Calculated properties

Task: estimate the r2SCAN result for tetragonal erbium rhodium germanide ErRh2Ge2 [I4/mmm, No. 139].
Answer: reflectivity (450 nm) 44 %, reflectivity (550 nm) 51 %, reflectivity (633 nm) 54 % and reflectivity (650 nm) 55 %